- Sn2Te2SeS (Pm): PET-MAD-S 1.6 (machine-learned potential) lowest optical phonon at the zone centre (negative if imaginary) 59.03 cm⁻¹
- Al1 H4 Na1 (I-4m2): HSE06@PBE calculated band gap 3.19 eV
- CsCl-type NiSi: RPBE (remark: doubtful: it includes the strain energy of another functional's geometry) energy relative to the Pnma structure 196.2 meV/atom
- B2 YMg (Pm-3m): PET-OMat-S (machine-learned potential) (remark: without LO-TO splitting) top optical phonon 220 cm-1
- O4 Si1 Ti1 (Cmmm), at 5 GPa: MACE-MPA-0 (machine-learned potential) bulk modulus 274 GPa
- ordered InTe0.5Se0.25S0.25 (P3m1): PBE+D3(BJ) volume 31.6 Å³/atom
- omega-phase Ti: rev-vdW-DF2 mean Fermi velocity 2.287 10⁵ m/s
- ordered Pb2ZnSe0.5Te2.5 (Pm), -2.4% biaxial strain in the (010) plane: GLLB-SC calculated band gap 1.13 eV
- K2VNbO6 (Fm-3m): r2SCAN (remark: doubtful) hole mass (harmonic mean over directions) 1.441 m_e
- ordered Ga0.5Al0.5N (P3m1), -1% biaxial strain in the (0001) plane: PBEsol lattice constant a 3.116 Å, lattice constant c 10.24 Å, density 4.810 g/cm³, mean distance to the nearest neighbour 1.904 Å, shortest distance from Ga to its first shell of neighbours 1.919 Å, longest distance from Ga to its first shell of neighbours 1.959 Å
- ordered ScIn0.5Al0.5O3 (P-6m2): SCAN energy of formation -3.16 eV/atom
- F4 K2 Pt1 (I4/mmm): PBEsol (remark: doubtful) density of states within about 0.2 eV of the Fermi level 0.159 states/eV per atom
- Ni3 O8 Pb2 Zr2 (I4/mmm): PBE density of states within about 0.4 eV of the Fermi level 0.284 states/eV per atom, spin polarisation near the Fermi level -14.47 %, largest spin moment on one atom 0.472 μB
- Mo1 S2 Se2 V1 (P-6m2): revPBE net moment 0.16 μB/atom
- Mo2 Nb1 S8 W1 (P-6m2), at 1 GPa: PBE+D3(BJ) volume 17.3 Å³/atom
- BaZnSbF (P4/nmm), on the lattice of BaZnAsF: PET-MAD-S 1.6+D3(BJ) (machine-learned potential) elastic constant C44 34.17 GPa, Poisson's ratio (Hill average) 0.335, longitudinal speed of sound in a polycrystal 4.242 km/s, transverse speed of sound in a polycrystal 2.113 km/s, elastic Debye temperature 255.6 K
- As1 B2 N1 (Pm): r2SCAN density of states within about 0.4 eV of the Fermi level 0.111 states/eV per atom
- Li3Ti2Ir3B (R3m): PBEsol calculated band gap 0.00 eV
- ordered Sn0.5Si0.5O2 (Pmmm), at 5 GPa: PBE+D3(BJ) calculated smallest direct gap 1.510 eV
- ordered In1.5Ga0.5NAs (P3m1): MACE-MPA-0 (machine-learned potential) shear modulus (Hill average) 31.33 GPa, Young's modulus (Hill average) 82.52 GPa, elastic constant C11 118.3 GPa, elastic constant C12 54.24 GPa, elastic constant C13 48.97 GPa, elastic constant C33 134.8 GPa
- N2 Ti1 W1 (P-6m2), -1% biaxial strain in the (0001) plane: rev-vdW-DF2 calculated band gap 0.00 eV
- Mg4ZnO5 (R-3m): rigid-ion Morse (force field) (remark: without LO-TO splitting) top optical phonon 719 cm-1
- ordered Sn0.5Ge0.25Si0.25 (R3m), -1.2% uniaxial strain along [11-20]: GFN1-xTB (tight binding) energy relative to the unstrained cell 0.334 meV/atom, uniaxial stress, positive in tension -0.366 GPa
- C3 Hf1 Ta2 (P-3m1): PBE energy of formation -0.80 eV/atom